DFT results

* orthorhombic YMg3Cu (Cmmm): r2SCAN 11 component of the elastic stiffness tensor in Voigt notation 89.8 GPa, 12 component of the elastic stiffness tensor in Voigt notation 20.2 GPa, 13 component of the elastic stiffness tensor in Voigt notation 52.2 GPa, 22 component of the elastic stiffness tensor in Voigt notation 85.9 GPa, 23 component of the elastic stiffness tensor in Voigt notation 43.7 GPa, 33 component of the elastic stiffness tensor in Voigt notation 64.1 GPa
* monoclinic Sr3La2N4 (C2/m): r2SCAN 44 component of the elastic stiffness tensor in Voigt notation 32.5 GPa, 55 component of the elastic stiffness tensor in Voigt notation 26.1 GPa, 66 component of the elastic stiffness tensor in Voigt notation 26.6 GPa, 15 component of the elastic stiffness tensor in Voigt notation 5.2 GPa, 25 component of the elastic stiffness tensor in Voigt notation 15.0 GPa, 35 component of the elastic stiffness tensor in Voigt notation 22.4 GPa
* hexagonal TmNi4B (P6/mmm): r2SCAN 11 component of the elastic stiffness tensor in Voigt notation 294 GPa, 12 component of the elastic stiffness tensor in Voigt notation 110 GPa, 13 component of the elastic stiffness tensor in Voigt notation 124 GPa, 33 component of the elastic stiffness tensor in Voigt notation 334 GPa, 44 component of the elastic stiffness tensor in Voigt notation 77.7 GPa
* orthorhombic Hf3Mo (Immm): r2SCAN 44 component of the elastic stiffness tensor in Voigt notation 55.8 GPa, 55 component of the elastic stiffness tensor in Voigt notation 70.7 GPa, 66 component of the elastic stiffness tensor in Voigt notation 57.6 GPa
* orthorhombic CdCo(AsO4)(OH) (Pnma): r²SCAN+U 11 component of the elastic stiffness tensor in Voigt notation 161 GPa, 12 component of the elastic stiffness tensor in Voigt notation 52.9 GPa, 13 component of the elastic stiffness tensor in Voigt notation 75.7 GPa, 22 component of the elastic stiffness tensor in Voigt notation 122 GPa, 23 component of the elastic stiffness tensor in Voigt notation 76.6 GPa, 33 component of the elastic stiffness tensor in Voigt notation 235 GPa
* orthorhombic BaIn2Te2S2 (Cccm): r²SCAN+rVV10 44 component of the elastic stiffness tensor in Voigt notation 9.2 GPa, 55 component of the elastic stiffness tensor in Voigt notation 18.0 GPa, 66 component of the elastic stiffness tensor in Voigt notation 16.2 GPa
* monoclinic LuRu3O9 (P21/m): r2SCAN 11 component of the elastic stiffness tensor in Voigt notation 274 GPa, 12 component of the elastic stiffness tensor in Voigt notation 63.9 GPa, 13 component of the elastic stiffness tensor in Voigt notation 142 GPa, 22 component of the elastic stiffness tensor in Voigt notation 396 GPa, 23 component of the elastic stiffness tensor in Voigt notation 46.9 GPa, 33 component of the elastic stiffness tensor in Voigt notation 291 GPa
* monoclinic Ba2SiTe5 (Cm): r²SCAN+rVV10 44 component of the elastic stiffness tensor in Voigt notation 4.3 GPa, 55 component of the elastic stiffness tensor in Voigt notation 1.5 GPa, 66 component of the elastic stiffness tensor in Voigt notation 11.9 GPa, 15 component of the elastic stiffness tensor in Voigt notation -3.0 GPa, 25 component of the elastic stiffness tensor in Voigt notation 0.8 GPa, 35 component of the elastic stiffness tensor in Voigt notation -6.5 GPa
* BaSn2S4 (Pnma): r²SCAN+rVV10 11 component of the elastic stiffness tensor in Voigt notation 32.7 GPa, 12 component of the elastic stiffness tensor in Voigt notation 35.7 GPa, 13 component of the elastic stiffness tensor in Voigt notation 24.4 GPa, 22 component of the elastic stiffness tensor in Voigt notation 50.1 GPa, 23 component of the elastic stiffness tensor in Voigt notation 34.7 GPa, 33 component of the elastic stiffness tensor in Voigt notation 56.7 GPa
* MnVTe4 (P2/m): r²SCAN+rVV10 11 component of the elastic stiffness tensor in Voigt notation 70.0 GPa, 12 component of the elastic stiffness tensor in Voigt notation 22.4 GPa, 13 component of the elastic stiffness tensor in Voigt notation 19.7 GPa, 22 component of the elastic stiffness tensor in Voigt notation 69.9 GPa, 23 component of the elastic stiffness tensor in Voigt notation 20.0 GPa, 33 component of the elastic stiffness tensor in Voigt notation 42.5 GPa
* tetragonal Gd4Co3Ga16 (P4/mmm): r2SCAN 11 component of the elastic stiffness tensor in Voigt notation 180 GPa, 12 component of the elastic stiffness tensor in Voigt notation 63.0 GPa, 13 component of the elastic stiffness tensor in Voigt notation 45.8 GPa, 33 component of the elastic stiffness tensor in Voigt notation 184 GPa, 44 component of the elastic stiffness tensor in Voigt notation 60.4 GPa, 66 component of the elastic stiffness tensor in Voigt notation 83.5 GPa
* triclinic C18H28N4O2S2Si (P-1): r²SCAN+rVV10 24 component of the elastic stiffness tensor in Voigt notation -0.4 GPa, 25 component of the elastic stiffness tensor in Voigt notation -1.1 GPa, 26 component of the elastic stiffness tensor in Voigt notation 0.5 GPa, 34 component of the elastic stiffness tensor in Voigt notation 2.1 GPa, 35 component of the elastic stiffness tensor in Voigt notation -1.9 GPa, 36 component of the elastic stiffness tensor in Voigt notation -2.1 GPa
* orthorhombic Mg6Pd5Cu (Immm): r2SCAN 44 component of the elastic stiffness tensor in Voigt notation 60.4 GPa, 55 component of the elastic stiffness tensor in Voigt notation 7.6 GPa, 66 component of the elastic stiffness tensor in Voigt notation 60.1 GPa
* HgGa4Sb4Se (R3m): r²SCAN+rVV10 11 component of the elastic stiffness tensor in Voigt notation 99.5 GPa, 12 component of the elastic stiffness tensor in Voigt notation 33.0 GPa, 13 component of the elastic stiffness tensor in Voigt notation 29.5 GPa, 33 component of the elastic stiffness tensor in Voigt notation 112 GPa, 44 component of the elastic stiffness tensor in Voigt notation 26.3 GPa, 14 component of the elastic stiffness tensor in Voigt notation -8.9 GPa
* orthorhombic Sr4AuZn3 (Pmm2): r2SCAN 11 component of the elastic stiffness tensor in Voigt notation 39.0 GPa, 12 component of the elastic stiffness tensor in Voigt notation 25.2 GPa, 13 component of the elastic stiffness tensor in Voigt notation 23.5 GPa, 22 component of the elastic stiffness tensor in Voigt notation 48.9 GPa, 23 component of the elastic stiffness tensor in Voigt notation 24.4 GPa, 33 component of the elastic stiffness tensor in Voigt notation 34.4 GPa
* C14H32N2O8P2 (P-1): r²SCAN+rVV10 44 component of the elastic stiffness tensor in Voigt notation 5.6 GPa, 55 component of the elastic stiffness tensor in Voigt notation 5.6 GPa, 66 component of the elastic stiffness tensor in Voigt notation 8.3 GPa, 14 component of the elastic stiffness tensor in Voigt notation -0.2 GPa, 15 component of the elastic stiffness tensor in Voigt notation 0.9 GPa, 16 component of the elastic stiffness tensor in Voigt notation 1.5 GPa
* Yb(OH)2Cl (P21/m): r²SCAN+rVV10 11 component of the elastic stiffness tensor in Voigt notation 120 GPa, 12 component of the elastic stiffness tensor in Voigt notation 51.3 GPa, 13 component of the elastic stiffness tensor in Voigt notation 20.6 GPa, 22 component of the elastic stiffness tensor in Voigt notation 164 GPa, 23 component of the elastic stiffness tensor in Voigt notation 41.5 GPa, 33 component of the elastic stiffness tensor in Voigt notation 98.6 GPa
* KIrF6 (R-3): r2SCAN 11 component of the elastic stiffness tensor in Voigt notation 37.4 GPa, 12 component of the elastic stiffness tensor in Voigt notation 15.5 GPa, 13 component of the elastic stiffness tensor in Voigt notation 8.9 GPa, 33 component of the elastic stiffness tensor in Voigt notation 39.5 GPa, 44 component of the elastic stiffness tensor in Voigt notation 7.2 GPa, 14 component of the elastic stiffness tensor in Voigt notation 0.4 GPa
* triclinic RbSbS2 (P-1): r²SCAN+rVV10 44 component of the elastic stiffness tensor in Voigt notation 9.7 GPa, 55 component of the elastic stiffness tensor in Voigt notation 11.4 GPa, 66 component of the elastic stiffness tensor in Voigt notation 11.3 GPa, 14 component of the elastic stiffness tensor in Voigt notation -0.8 GPa, 15 component of the elastic stiffness tensor in Voigt notation 1.8 GPa, 16 component of the elastic stiffness tensor in Voigt notation 2.7 GPa
* hexagonal MnPtGa (P63/mmc): r2SCAN 11 component of the elastic stiffness tensor in Voigt notation 267 GPa, 12 component of the elastic stiffness tensor in Voigt notation 163 GPa, 13 component of the elastic stiffness tensor in Voigt notation 82.2 GPa, 33 component of the elastic stiffness tensor in Voigt notation 205 GPa, 44 component of the elastic stiffness tensor in Voigt notation 32.6 GPa
* mullite-type Bi2Fe2Al2O9: r²SCAN+U 11 component of the elastic stiffness tensor in Voigt notation 143 GPa, 12 component of the elastic stiffness tensor in Voigt notation 85.4 GPa, 13 component of the elastic stiffness tensor in Voigt notation 66.4 GPa, 22 component of the elastic stiffness tensor in Voigt notation 175 GPa, 23 component of the elastic stiffness tensor in Voigt notation 72.0 GPa, 33 component of the elastic stiffness tensor in Voigt notation 214 GPa
* orthorhombic RhPtZnIn (Pmmm): r2SCAN 11 component of the elastic stiffness tensor in Voigt notation 223 GPa, 12 component of the elastic stiffness tensor in Voigt notation 161 GPa, 13 component of the elastic stiffness tensor in Voigt notation 158 GPa, 22 component of the elastic stiffness tensor in Voigt notation 258 GPa, 23 component of the elastic stiffness tensor in Voigt notation 119 GPa, 33 component of the elastic stiffness tensor in Voigt notation 261 GPa
* tetragonal CoIr4 (I4/m): r2SCAN 16 component of the elastic stiffness tensor in Voigt notation -47.6 GPa
* CaY2Cu2AgIn3 (Amm2): r2SCAN 44 component of the elastic stiffness tensor in Voigt notation 39.4 GPa, 55 component of the elastic stiffness tensor in Voigt notation 54.4 GPa, 66 component of the elastic stiffness tensor in Voigt notation 54.7 GPa